tetragonal scheelite lutetium orthoniobate
functional: DFT (r2SCAN)
formation energy: -3.42 eV per atom

Ga3Mn5Ni (#12)
functional: DFT (r2SCAN)
largest atomic moment: 3.74 μB
magnetisation: 1.37 T
size of the spin polarisation at Fermi level: 30 %
lead of parallel spins over the best other order: -34 meV per magnetic atom

Ba(OH)2·H2O (Pm)
functional: hybrid DFT (HSE06)
calculated band gap: 6.62 eV

As4CoOs (#10)
functional: DFT (r2SCAN)
magnetic moment: 0.00 μB per atom

Al2COTi6 (#127)
functional: DFT (r2SCAN)
density: 4.34 g/cm³
cohesive energy: 5.57 eV/atom
states at Fermi level: 0.67 per eV per atom

BO3Sb (#14)
functional: DFT (r2SCAN)
formation energy: -1.95 eV per atom

Fe2H14Mg3 (#6)
functional: DFT (r2SCAN)
calculated band gap: 2.44 eV

BrCl4Cs5 (#35)
functional: DFT (PBE)
formation energy: -1.91 eV per atom